Calculated properties

With r2SCAN+rVV10//rev-vdW-DF2, we obtain for the reaction MoOCl4(g) + 2 CH3CH2OH(g) → Mo(s) + 2 CH3CHO(g) + 1/2 O2(g) + 4 HCl(g) (remark: this method missed its lab check, putting depositions too far uphill) a reaction energy from total electronic energies of 5.23 eV, a Gibbs free energy change at 200 °C for gaseous reactants and products each at 1 bar of 2.33 eV, a Gibbs free energy change at 300 °C for gaseous reactants and products each at 1 bar of 1.84 eV and a Gibbs free energy change at 400 °C for gaseous reactants and products each at 1 bar of 1.34 eV.
Calculations on the reaction Rh(EtCp)(chd)(g) + 9/4 CH3CH2OH(g) → Rh(s) + 9/4 CH2CO(g) + 13/2 C2H4(g) (chd: 1,3-cyclohexadiene) with RPBE//rev-vdW-DF2 (remark: this method missed its lab check, putting depositions too far uphill) yield a reaction energy from total electronic energies of 4.86 eV, a Gibbs free energy change at 200 °C for gaseous reactants and products each at 1 bar of -0.35 eV, a Gibbs free energy change at 300 °C for gaseous reactants and products each at 1 bar of -1.29 eV and a Gibbs free energy change at 400 °C for gaseous reactants and products each at 1 bar of -2.23 eV.
Calculations on the reaction Ru(EtCp)(dmpd)(g) + 4 H2(g) → Ru(s) + 7 C2H4(g) (dmpd: 2,4-dimethylpentadienyl) with RPBE//rev-vdW-DF2 (remark: this method missed its lab check, putting depositions too far uphill) yield a reaction energy from total electronic energies of 0.84 eV, a Gibbs free energy change at 200 °C for gaseous reactants and products each at 1 bar of -1.23 eV, a Gibbs free energy change at 300 °C for gaseous reactants and products each at 1 bar of -1.73 eV and a Gibbs free energy change at 400 °C for gaseous reactants and products each at 1 bar of -2.20 eV.
With rev-vdW-DF2, we obtain for the reaction 4 CoSi(s) + Co(CH2CHCH2)(CO)3(g) → 5/2 Co2Si(s) + 3/2 SiO2(s) + 19/4 C(s) + 5/4 CH4(g) (remark: this method missed its lab check, putting depositions too far uphill) a reaction energy from total electronic energies of -8.73 eV, a Gibbs free energy change at 200 °C for gaseous reactants and products each at 1 bar of -8.06 eV, a Gibbs free energy change at 300 °C for gaseous reactants and products each at 1 bar of -7.93 eV and a Gibbs free energy change at 400 °C for gaseous reactants and products each at 1 bar of -7.79 eV.
Calculations on the reaction MoO2Br2(g) + 3 SiH3CH3(g) → MoSi2(s) + SiBr2(g) + 2 CO(g) + 15/2 H2(g) + CH3(g) with RPBE//rev-vdW-DF2 (remark: this method missed its lab check, putting depositions too far uphill) yield a reaction energy from total electronic energies of 6.18 eV, a Gibbs free energy change at 200 °C for gaseous reactants and products each at 1 bar of 0.99 eV, a Gibbs free energy change at 300 °C for gaseous reactants and products each at 1 bar of 0.10 eV and a Gibbs free energy change at 400 °C for gaseous reactants and products each at 1 bar of -0.81 eV.
Calculations on the reaction 3 [Al(N(CH3)2)3]2(g) + Ru(CO)5(g) → RuAl6(s) + 9 HN(CH3)2(g) + 9 CH3NCH2(g) + 5 CO(g) with optB88-vdW//rev-vdW-DF2 (remark: this method missed its lab check, putting depositions too far uphill) yield a reaction energy from total electronic energies of 23.67 eV, a Gibbs free energy change at 200 °C for gaseous reactants and products each at 1 bar of 7.40 eV, a Gibbs free energy change at 300 °C for gaseous reactants and products each at 1 bar of 4.29 eV and a Gibbs free energy change at 400 °C for gaseous reactants and products each at 1 bar of 1.21 eV.
With rev-vdW-DF2, we obtain for the reaction Ir(EtCp)(cod)(g) + 3/2 Al(CH3)2Cl(g) → IrAl(s) + 1/2 AlCl3(g) + cyclo[C(CCH2)CHCHCHCH](g) + 4 C2H4(g) + 1/4 C2H2(g) + 5/2 CH3(g) (cod: 1,5-cyclooctadiene) (remark: this method missed its lab check, putting depositions too far uphill) a reaction energy from total electronic energies of 7.91 eV, a Gibbs free energy change at 200 °C for gaseous reactants and products each at 1 bar of 2.83 eV, a Gibbs free energy change at 300 °C for gaseous reactants and products each at 1 bar of 1.90 eV and a Gibbs free energy change at 400 °C for gaseous reactants and products each at 1 bar of 0.98 eV.
With optB88-vdW//rev-vdW-DF2, we obtain for the reaction 1/2 [CoCl2]2(g) + 3/2 Si2H6(g) → CoSi2(s) + SiCl2(g) + 9/2 H2(g) (remark: this method missed its lab check, putting depositions too far uphill) a reaction energy from total electronic energies of -2.45 eV, a Gibbs free energy change at 200 °C for gaseous reactants and products each at 1 bar of -4.27 eV, a Gibbs free energy change at 300 °C for gaseous reactants and products each at 1 bar of -4.60 eV and a Gibbs free energy change at 400 °C for gaseous reactants and products each at 1 bar of -4.94 eV.